Calculated properties

- BaSrAsBr in R3m: LAK calculated lowest direct band-gap energy E_dir 1.925 eV
- Sn2HfSiO8 in C2/m, No. 12: HSE calculated lowest direct band-gap energy E_dir 4.269 eV
- RbNaBr2 in R-3m, No. 166: HSE calculated lowest direct band-gap energy E_dir 5.222 eV, harmonic mean of the directional hole effective masses 1.355 m₀, Hill shear modulus 8.00 GPa, Hill Young's modulus E_H 20.52 GPa, elastic constant C11 23.51 GPa, elastic constant C12 10.47 GPa
- mercury(II) molybdate in C2/c, No. 15, -2.4% biaxial strain in the (100) plane: HSE calculated lowest direct band-gap energy E_dir 3.735 eV